Computed values

monoclinic HfO2 (space group P2_1/c), Mn_Hf, charge -1, spin 2, about C1 symmetry, nucleus: O with 3 Hf at 2.08 to 2.18 Å and 1 Mn at 2.26 Å, 2.26 Å from the atom with the most spin by PBEsol on HSE06 geometries -> isotropic ¹⁷O hyperfine coupling a -11.5 MHz, axial ¹⁷O hyperfine coupling b (A∥ = a + 2b) -1.84 MHz, quadrupole coupling eQVzz/h of ¹⁷O -0.99 MHz, net spin on the atom (in its Voronoi cell) 0.057 electrons